DFT results

Calculations on a Zn atom (bonded to 4 O; 3.30 Å from the defect) at an O vacancy holding one H (charge +1; as H on metal; the missing O was bonded to 2 In and 1 Ga; nearest metals Ga at 1.9 Å, In at 2.3 Å, In at 2.6 Å, Zn at 2.8 Å and In at 3.1 Å) in amorphous InGaZnO₄ generated with a cooling rate of 270 K/ps with r²SCAN (remark: such values missed their lab check; a learned potential made the glass) yield a ⁶⁷Zn C_Q of 43.5 MHz and a quadrupolar asymmetry of 0.83.